1. ZnO, Cr_Zn center, charge state +2, 2 unpaired electrons: DFT-HSE06 on-site force constant of Cr (softest direction) 27.9 eV/Å², on-site force constant of Cr (intermediate direction) 30.4 eV/Å², on-site force constant of Cr (stiffest direction) 30.4 eV/Å²